DFT results

Within binary-encounter-Bethe (BEB) theory on Hartree-Fock orbitals with an ωB97M-V threshold, gaseous SbCl2(NCO) (name: dichloro(isocyanato)antimony) (remark: not checked against measurements) is found to have a peak total electron-impact ionisation cross-section of 13.4 Å² and an electron ionization (EI) cross-section peak energy of 76 eV.
gaseous CuCl (name: copper monochloride) was studied in binary-encounter-Bethe (BEB) theory on Hartree-Fock orbitals with an ωB97M-V threshold (remark: not checked against measurements; Hartree-Fock's electronic state may differ from DFT's), where its peak total electron-impact ionisation cross-section equals 6.76 Å² and its electron ionization (EI) cross-section peak energy equals 82 eV.
gaseous SnMe(SiH3) (name: methyl(silyl)tin) was studied in binary-encounter-Bethe (BEB) theory on Hartree-Fock orbitals with an ωB97M-V threshold (remark: not checked against measurements), where its peak total electron-impact ionisation cross-section equals 12.4 Å² and its electron ionization (EI) cross-section peak energy equals 56 eV.
gaseous GaMe(PH3) (name: methyl(phosphine)gallium) was studied in binary-encounter-Bethe (BEB) theory on Hartree-Fock orbitals with an ωB97M-V threshold (remark: not checked against measurements), where its peak total electron-impact ionisation cross-section equals 11.7 Å² and its electron ionization (EI) cross-section peak energy equals 62 eV.